First-principles data

* Fe13Ge2 in C2/m, No. 12, (10-1) face: r2SCAN meta-GGA surface energy 2.34 J/m²
* GaSe2 in P2_1/c, No. 14, (001) face: r2SCAN+rVV10 surface energy 0.12 J/m²
* ThB2C2 in P4/mbm, No. 127, (001) face: r2SCAN meta-GGA surface energy 1.88 J/m²
* Mn2Pd7Sn3 in I4/mmm, (118) surface: r2SCAN meta-GGA surface energy 1.23 J/m²
* NiNb3S6 in P6_322, No. 182, (0001) face: r2SCAN+rVV10 surface energy 0.75 J/m²
* NaC6H3O4N2·2H2O in P-1, No. 2, (010) face: r2SCAN meta-GGA surface energy 0.17 J/m²
* VMn2B4 in Immm, No. 71, (112) face: r2SCAN meta-GGA surface energy 2.55 J/m²
* scheelite HfGeO4, (001) face: r2SCAN meta-GGA surface energy 1.19 J/m²
* Hf2ZrN4 in Cmcm, No. 63, (001) face: r2SCAN+rVV10 (remark: may be polar) surface energy 2.23 J/m²
* NaCl-type LaN, (100) face: r2SCAN meta-GGA surface energy 0.60 J/m²
* Nb4CoSi in P4/mcc, No. 124, (221) face, no spin: DFT (PBEsol) surface energy 2.81 J/m²
* RuPS in P2_13, No. 198, (100) face: r2SCAN+rVV10 surface energy 0.88 J/m²
* YPt2B in P6222, (11-22) surface: r2SCAN meta-GGA surface energy 1.81 J/m²
* V4Mn3Os in Pmmm, No. 47, (112) face: r2SCAN meta-GGA surface energy 2.44 J/m²
* Fe3Pd8 in C2/m, No. 12, (31-2) face: r2SCAN meta-GGA surface energy 1.59 J/m²
* FeCo8 in I4/mmm, (301) surface: r2SCAN meta-GGA surface energy 2.52 J/m²
* ScHf4NbSi4 in Pm, No. 6, (11-1) face: r2SCAN meta-GGA surface energy 2.17 J/m²
* Ti4As3 in I-43d, No. 220, (100) face: DFT (PBEsol) surface energy 1.51 J/m²
* ScCoSn in Pnma, No. 62, (210) face: r2SCAN meta-GGA surface energy 1.40 J/m²
* U3O8(OH)2 in P-1, No. 2, (110) face: r2SCAN meta-GGA surface energy 0.37 J/m²
* BiGeTe3 in R-3, (0001) surface: r2SCAN+rVV10 surface energy 0.14 J/m²
* gamma2′-AuCd, (011) face: r2SCAN meta-GGA surface energy 0.70 J/m²
* CaTh3N4 in Pm-3m, No. 221, (100) face: r2SCAN+rVV10 surface energy 1.29 J/m²
* TbAgGa2 in Cmcm, No. 63, (112) face: r2SCAN meta-GGA surface energy 1.13 J/m²